| formula | space group | case | functional | remark | result | measured |
|---|---|---|---|---|---|---|
| Ta5S8 | - | 2D sheet | vdW-DF-cx | - | work function 5.93 eV | - |
| (110) L21 CrCo2Ge surface | - | d_slab = 6.0 Å | GGA-PBEsol | - | mean distance to the nearest neighbour 2.378 Å; distance between the film's outermost nuclei 4.173 Å; shortest distance between two atoms 2.289 Å | - |
| Co2GeSi | R3, #146 | neutral Ge vacancy (V(Ge)) (site 2 of 2), 32 atoms per supercell | r2SCAN+rVV10 | doubtful: the moment doesn't fit the electron count, so bands are partly filled on this k-mesh | net spin moment of the cell 5.875 μB; largest spin moment on one atom 0.748 μB | - |
| (001) gallium(III) antimonide surface | P4_2/mnm, #136 | d_slab = 8.7 Å | HSE | - | calculated band gap 1.24 eV | bulk GaSb (F-43m): band gap 0.68 eV (300 K) |
| orthorhombic AgCNS | Pnnm, #58 | vanadium replacing Ag, substitution level 1/8 | DFT-LDA | - | net spin moment of the cell 4 μB; largest spin moment on one atom 3.215 μB | - |
| Sc2Ru3Al | Cmmm | (100) surface, 4.3 Å film | r²SCAN | - | density of states within about 0.2 eV of the Fermi level 1.258 states/eV per atom | - |
| Hf2Mn3Ge | P63/mmc | (10-10) surface, 12.8 Å film | HSE | doubtful: it includes the strain energy of another functional's geometry | surface energy 1.91 J/m2 | - |
| Hf3Ti7Ga3Sb3 | P-62m, #189 | neutral Ga-on-Sb antisite defect (Ga(Sb)), 32 atoms per supercell | GGA-PBEsol | - | density of states within about 0.4 eV of the Fermi level 0.757 states/eV per atom | - |
| CsBiSTe | R3m, #160 | neutral Te vacancy (V(Te)), 28-atom supercell, referenced to the pure elements | DFT-LDA | doubtful: it includes the strain energy of another functional's geometry | formation energy 1.88 eV | - |
| TiPdIn | P63/mmc | (10-10) surface, 4.0 Å film | r2SCAN+D3(BJ) | - | work function 4.49 eV | - |
| TaCo2Al | Fm-3m | Li substituting for Al, 1 in 8 | r2SCAN+rVV10 | - | density of states within about 0.4 eV of the Fermi level 0.272 states/eV per atom; spin polarisation near the Fermi level 93.95 %; net spin moment of the cell 14 μB; largest spin moment on one atom 1.087 μB | - |
| Ir3Co4 | I4/mmm | - | GGA-PBEsol | - | density of states within about 0.2 eV of the Fermi level 1.254 states/eV per atom; spin polarisation near the Fermi level -10.23 %; shear modulus (Hill average) 164.8 GPa; Young's modulus (Hill average) 412.6 GPa; elastic constant C11 535.6 GPa; elastic constant C12 125.6 GPa | - |